Computed values

Q: What does DFT (r2SCAN) give for the W-C pair (W on Mo's site and interstitial C) in Mo (space group Im-3m) (108-site supercell, 3.94 Å apart, sharing 1 host neighbour, C beside 6 Mo) (remark: not checked against measurements)?
A: The binding energy E_b (positive values indicate an attractive interaction) is -0.032 eV.

Q: What does RPBE on rescaled r2SCAN geometries give for the Cu-O complex (substitutional Cu and off-center substitutional O on two Ni sites) in cubic NiAl intermetallic (space group No. 221) (CsCl type structure, 108-site supercell, 3.12 Å apart, on lattice sites 2.86 Å apart, sharing 2 host neighbours, O beside 4 Al and 1 Ni) (remark: not checked against measurements; may include binding to the vacancy beside O)?
A: The binding energy E_b (positive values indicate an attractive interaction) is -0.067 eV.

Task: estimate the PBEsol on rescaled r2SCAN geometries result for the Ta-F pair (Ta on Cu's site and F on Cu's site) in Cu (space group Fm-3m) (108-site supercell, 2.01 Å apart, on lattice sites 2.53 Å apart, sharing 4 host neighbours) (remark: the same calculation in r2SCAN missed its lab check on indium's pairs in Cu and Ag; the interaction reaches far, so further shells and periodic images may matter).
Answer: binding energy E_b (positive values indicate an attractive interaction) 0.580 eV

Task: estimate the HSE06+rVV10 on r2SCAN+rVV10 geometries result for lone strontium adatom on suspended monolayer 1H-MoTe2 with one oxygen dopant replacing an Te atom of the upper face (remark: the same calculation in r2SCAN+rVV10 missed its lab check).
Answer: binding energy at the most stable site, relative to the free atom (positive = bound) 3.35 eV, E_TS − E_free atom for penetration through the sheet 0.56 eV, energy relative to an adatom on the pristine sheet at its deepest site -1.86 eV and energy of the penetration transition state referenced to the adatom on the pristine sheet 2.05 eV

Task: estimate the RPBE on rescaled r2SCAN geometries result for interstitial H paired with Ti substituting for Ir in cubic Ir (space group No. 225) (108-site supercell, 1.85 Å apart, sharing 3 host neighbours, H beside 3 Ir) (remark: not checked against measurements).
Answer: binding energy E_b (positive values indicate an attractive interaction) 0.010 eV